Computed values

| crystal | space group | functional | bulk modulus [GPa] |
|---|---|---|---|
| YCu4Al | Cmmm | r²SCAN | 118 |